r²SCAN and r²SCAN+rVV10 gives Ba3PN [P63/mmc] (remark: has imaginary modes) an electronic dielectric constant of 8.70, an index of refraction of 2.95, a birefringence δ of 0.122, a reflectance in the transparent region below the gap of 0.244, an α$_e$ of 24.8 Å³ per formula unit and a maximum polar-mode LO frequency ω$_{LO}$ of 422 cm-1. HSE predicts that Li$_2$MgBr$_4$ [Cmmm, #65] has an electronic dielectric constant of 3.16, an index of refraction of 1.78, a birefringence δ of 0.036, a reflectance in the transparent region below the gap of 0.078 and an α$_e$ of 16.6 Å³ per formula unit. r²SCAN+U+rVV10 and HSE06 gives MnTa$_2$S$_6$ [P$\bar{1}$, #2] an electronic dielectric constant of 8.28, an ε$_{ion}$ of 31.8, an index of refraction of 2.88, a birefringence δ of 1.168, a reflectance in the transparent region below the gap of 0.234 and an α$_e$ of 32.6 Å³ per formula unit. r²SCAN predicts that Ca$_2$SeS [R$\bar{3}$m, #166] has an electronic dielectric constant of 4.85, an ε$_{ion}$ of 6.16, an index of refraction of 2.20, a birefringence δ of 0.006, a reflectance in the transparent region below the gap of 0.141 and an α$_e$ of 13.2 Å³ per formula unit. r²SCAN and r²SCAN+rVV10 gives alpha-germanium monotelluride an electronic dielectric constant of 37.4, an ε$_{ion}$ of 45.1, an index of refraction of 6.12, a birefringence δ of 0.811, a reflectance in the transparent region below the gap of 0.517 and an α$_e$ of 12.0 Å³ per formula unit. In the lab, it shows an electronic permittivity of 36 (295 K) and a refractive index of 6 (distorted rock-salt, electronic part, low-frequency (long-wavelength) limit). HSE predicts that CaZnOS [Cmc21] has an electronic dielectric constant of 4.10, an index of refraction of 2.03, a birefringence δ of 0.131, a reflectance in the transparent region below the gap of 0.115 and an α$_e$ of 8.54 Å³ per formula unit. HSE gives Ag$_2$HgSiO$_4$ [Fmm2, #42] an electronic dielectric constant of 4.10, an index of refraction of 2.03, a birefringence δ of 0.084, a reflectance in the transparent region below the gap of 0.115 and an α$_e$ of 13.9 Å³ per formula unit. PBEsol+U gives CaRu$_2$O$_6$ [P$\bar{3}$1m, #162] an electronic dielectric constant of 8.65, an ε$_{ion}$ of 11.9, an index of refraction of 2.94, a birefringence δ of 1.120, a reflectance in the transparent region below the gap of 0.243 and an α$_e$ of 19.3 Å³ per formula unit. HSE gives La2InGaO6 [P21/c] an electronic dielectric constant of 4.29, an index of refraction of 2.07, a birefringence δ of 0.029, a reflectance in the transparent region below the gap of 0.122 and an α$_e$ of 16.2 Å³ per formula unit. HSE predicts that CsK$_2$Fe$_3$(P$_2$O$_7$)$_2$Cl [P$\bar{1}$, #2] has an electronic dielectric constant of 2.63, an index of refraction of 1.62, a birefringence δ of 0.052, a reflectance in the transparent region below the gap of 0.056 and an α$_e$ of 31.5 Å³ per formula unit. HSE gives LaMgCuP$_2$ [P3m1, #156] an electronic dielectric constant of 10.9, an index of refraction of 3.30, a birefringence δ of 0.050, a reflectance in the transparent region below the gap of 0.287 and an α$_e$ of 18.9 Å³ per formula unit. r²SCAN+U and HSE06 gives BaCoO$_2$ [P3$_1$21, #152] an electronic dielectric constant of 3.93, an ε$_{ion}$ of 9.14, an index of refraction of 1.98, a birefringence δ of 0.028, a reflectance in the transparent region below the gap of 0.108 and an α$_e$ of 7.94 Å³ per formula unit. HSE predicts that sulvanite-type copper vanadium selenide has an electronic dielectric constant of 6.67, an index of refraction of 2.58, a birefringence δ of 0.000, a reflectance in the transparent region below the gap of 0.195 and an α$_e$ of 27.2 Å³ per formula unit. r²SCAN+U and HSE06 predicts that Ba$_2$FeRuO$_6$ [Fm$\bar{3}$m, #225] has an electronic dielectric constant of 6.63, an ε$_{ion}$ of 43.7, an index of refraction of 2.57, a birefringence δ of 0.000, a reflectance in the transparent region below the gap of 0.194 and an α$_e$ of 20.1 Å³ per formula unit. r²SCAN gives Ba2BiO4 [C2] an electronic dielectric constant of 7.20, an ε$_{ion}$ of 19.5, an index of refraction of 2.68, a birefringence δ of 0.779, a reflectance in the transparent region below the gap of 0.209 and an α$_e$ of 20.8 Å³ per formula unit. r²SCAN predicts that Zn$_3$Mo$_2$O$_9$ [P2$_1$/m, #11] has an electronic dielectric constant of 3.49, an ε$_{ion}$ of 5.36, an index of refraction of 1.87, a birefringence δ of 0.052, a reflectance in the transparent region below the gap of 0.092 and an α$_e$ of 22.2 Å³ per formula unit. HSE predicts that gamma-magnesium orthogermanate has an electronic dielectric constant of 3.10, an index of refraction of 1.76, a birefringence δ of 0.000, a reflectance in the transparent region below the gap of 0.076 and an α$_e$ of 6.89 Å³ per formula unit. In the lab, it shows a refractive index of 1.768 (spinel, at 589 nm). r²SCAN and r²SCAN+rVV10 gives Cd$_2$ZnTe$_2$Se [Cmc2$_1$, #36] an electronic dielectric constant of 7.15, an ε$_{ion}$ of 3.07, an index of refraction of 2.67, a birefringence δ of 0.028, a reflectance in the transparent region below the gap of 0.208 and an α$_e$ of 29.0 Å³ per formula unit. r²SCAN gives zinc blende GeSi [F$\bar{4}$3m, #216] an electronic dielectric constant of 13.0, an ε$_{ion}$ of 0.01, an index of refraction of 3.60, a birefringence δ of 0.000, a reflectance in the transparent region below the gap of 0.319 and an α$_e$ of 8.13 Å³ per formula unit. r²SCAN and HSE06 predicts that Mn(IO$_3$)$_2$ (manganese(II) iodate) [P2$_1$, #4] has an electronic dielectric constant of 3.69, an ε$_{ion}$ of 3.97, an index of refraction of 1.92, a birefringence δ of 0.197, a reflectance in the transparent region below the gap of 0.100 and an α$_e$ of 15.7 Å³ per formula unit. r²SCAN+U and HSE06 gives Ca$_2$MnTiO$_6$ [I4/m, #87] (remark: has imaginary modes) an electronic dielectric constant of 5.71, an index of refraction of 2.39, a birefringence δ of 0.012, a reflectance in the transparent region below the gap of 0.168, an α$_e$ of 15.7 Å³ per formula unit and a maximum polar-mode LO frequency ω$_{LO}$ of 835 cm-1. r²SCAN gives Ba$_2$GeO$_4$ (barium orthogermanate) [Pnma, #62] an electronic dielectric constant of 3.06, an ε$_{ion}$ of 7.64, an index of refraction of 1.75, a birefringence δ of 0.017, a reflectance in the transparent region below the gap of 0.074 and an α$_e$ of 13.4 Å³ per formula unit. As measured, it has a refractive index of 1.87 (orthorhombic, at 589 nm, greatest principal value). r²SCAN+U and HSE06 gives NH$_5$FeP$_3$O$_{10}$ [C2/c, #15] (remark: has imaginary modes) an electronic dielectric constant of 2.55, an index of refraction of 1.60, a birefringence δ of 0.059, a reflectance in the transparent region below the gap of 0.053, an α$_e$ of 18.1 Å³ per formula unit and a maximum polar-mode LO frequency ω$_{LO}$ of 3513 cm-1. r²SCAN and HSE06 predicts that Ba3MgRu2O9 [P63/mmc] has an electronic dielectric constant of 4.82, an ε$_{ion}$ of 13.0, an index of refraction of 2.20, a birefringence δ of 0.198, a reflectance in the transparent region below the gap of 0.140 and an α$_e$ of 27.3 Å³ per formula unit. HSE gives BiAlSe3 [Ama2] an electronic dielectric constant of 7.46, an index of refraction of 2.73, a birefringence δ of 0.506, a reflectance in the transparent region below the gap of 0.215 and an α$_e$ of 23.8 Å³ per formula unit. HSE gives tetragonal lithium metaborate an electronic dielectric constant of 2.78, an index of refraction of 1.67, a birefringence δ of 0.016, a reflectance in the transparent region below the gap of 0.063 and an α$_e$ of 2.53 Å³ per formula unit. r²SCAN gives La$_4$PtO$_7$ [C2/m, #12] (remark: has imaginary modes) an electronic dielectric constant of 5.08, an index of refraction of 2.25, a birefringence δ of 0.199, a reflectance in the transparent region below the gap of 0.148, an α$_e$ of 25.7 Å³ per formula unit and a maximum polar-mode LO frequency ω$_{LO}$ of 673 cm-1. r²SCAN predicts that LaY$_7$O$_{12}$ [I2$_1$2$_1$2$_1$, #24] has an electronic dielectric constant of 3.79, an ε$_{ion}$ of 9.66, an index of refraction of 1.95, a birefringence δ of 0.006, a reflectance in the transparent region below the gap of 0.103 and an α$_e$ of 35.3 Å³ per formula unit. HSE predicts that Cu$_3$O$_2$F$_2$ [P2$_1$/c, #14] has an electronic dielectric constant of 3.57, an index of refraction of 1.89, a birefringence δ of 0.065, a reflectance in the transparent region below the gap of 0.095 and an α$_e$ of 8.78 Å³ per formula unit. r²SCAN predicts that GeSiON$_2$ [Cm, #8] has an electronic dielectric constant of 3.51, an ε$_{ion}$ of 3.00, an index of refraction of 1.87, a birefringence δ of 0.107, a reflectance in the transparent region below the gap of 0.092 and an α$_e$ of 6.92 Å³ per formula unit. HSE predicts that LBO (lithium triborate) has an electronic dielectric constant of 2.52, an index of refraction of 1.59, a birefringence δ of 0.043, a reflectance in the transparent region below the gap of 0.051 and an α$_e$ of 6.40 Å³ per formula unit. When LiB3O5 (Pna21) is measured, the refractive index is 1.6 (single crystal) and the size of the birefringence is 0.0399 (single crystal). r²SCAN gives CsHf$_2$(AsO$_4$)$_3$ [R$\bar{3}$c, #167] an electronic dielectric constant of 3.05, an ε$_{ion}$ of 6.53, an index of refraction of 1.75, a birefringence δ of 0.047, a reflectance in the transparent region below the gap of 0.074 and an α$_e$ of 28.3 Å³ per formula unit.